Calculated properties

H at 3.5 atoms per nm² sandwiched between hcp Ru(0001) leads, listed from the bottom up, close-packed rows parallel / DFT (r2SCAN) (remark: this method missed its lab check; an idealized interface) / work of separation at the weakest cut 5.11 J m-2